{"formula": "Sc₂InN₃", "sg": "P3̄m1, no. 164", "xc": "PW91", "remark": "doubtful: it includes the strain energy of another functional's geometry", "energy relative to the C2/m order with 44% unlike pairs [meV/atom]": -4.940}